DFT results

r2SCAN meta-GGA run on amorphous InGaZnO4, O atom (bonded to 4 In; 3.12 Å from the defect) at interstitial H (charge -1; as H on metal; nearest metals Ga at 1.8 Å, In at 2.0 Å, Ga at 2.9 Å, In at 2.9 Å and In at 3.0 Å) (remark: not checked against measurements; a learned potential made the glass; usually not the lowest form at this charge; without the cell's charged background, about 0.2 eV higher per unit of positive charge; with the core hole its sign may differ) finished: initial-state ΔBE(O 1s) vs. the O mean in the defect-free film = -0.23 eV, change in the atom's initial-state O 1s binding energy on introducing the defect = -0.28 eV